Simulation summary

compound & symmetry & case & functional & remark & result \\
\hline
trigonal Ba3 O9 Sr1 Ta2 & P$\bar{3}$m1 & yttrium substituting for tantalum (Y$_{\mathrm{Ta}}$), 1 of 4 replaced & DFT (LDA) & - & net spin magnetization integrated over the cell 2 μB; maximum local spin moment 0.621 μB \\
cubic C1 In2 O1 Y6 & Fm$\bar{3}$m & neutral yttrium vacancy (V$_{\mathrm{Y}}$), 30-atom host supercell & DFT-HSE06 & - & electronic density of states near the Fermi level (within about 0.4 eV) 0.312 states/eV per atom \\
orthorhombic Ca1 Ir1 Sr2 & Pnma & (010)-oriented surface, 4.8 Å slab & r2SCAN+SOC & - & γ$_{surf}$ 0.5 J m⁻² \\
monoclinic Mo3 Ta5 & C2/m & - & EAM (force field) & - & atomic volume 17 Å³/atom \\
ScGaN2 & R-3m & (10-10) surface, 4.5 Å film & DFT-r2SCAN & - & γ$_{surf}$ 2.4 J m⁻² \\
BeCdSe2 & I-42d & neutral Be vacancy, 32-atom cell & mTASK & doubtful & net spin magnetization integrated over the cell 1.947 μB \\
monoclinic As3 Na2 Pb4 Rb2 Sb1 & Cm & - & DFT-HSE06 & - & heat of formation -0.3 eV per atom \\
tetragonal B2 Ge1 Mn5 & I4/mcm & - & SCAN+rVV10 & - & electronic density of states near the Fermi level (within about 0.4 eV) 0.494 states/eV per atom; spin polarization near the Fermi level 19.17 %; maximum local spin moment 2.827 μB \\
dolomite-type CaB$_{2}$SnO$_{6}$ & - & - & DFT-HSE06 & - & computed largest spacing between adjacent energy levels near the Fermi level 5.881 eV; computed ε(lowest unoccupied) − ε(highest occupied) 5.881 eV \\
rhombohedral Mo3 Nb3 Si2 & R32 & - & DFT-HSE06 & - & atomic volume 15 Å³/atom \\
hexagonal Cu1 Pt1 Sn2 Zn3 & P6$_{3}$/mmc & neutral zinc on the tin site (Zn$_{\mathrm{Sn}}$), 42 atoms per supercell, pure elements as reference & SevenNet-0 (machine-learned potential) & - & defect formation enthalpy ΔH$_{f}$ 0.1 eV \\
Mg9LaY2 & R-3m & K substituting for La, 1 in 4 & DFT-PBEsol & - & substitution energy E$_{sub}$ 1.0 eV \\